DFT results

## surface decomposition of MoOI3* to MoOI2* + I* on the Si termination of Mo5Si3(110)
harmonic transition-state theory on RPBE//rev-vdW-DF2 results
remark: the barrier may be too low, as DFT didn't follow the whole path
log₁₀ of the forward rate constant kf (s⁻¹) at 200 °C: 10.0
log₁₀ of the forward rate constant kf (s⁻¹) at 300 °C: 10.4
log₁₀ of the forward rate constant kf (s⁻¹) at 400 °C: 10.8
log₁₀(k_−1/s⁻¹), reverse step, per site with θ = 1 for each reacting adsorbate, T = 300 °C: 3.0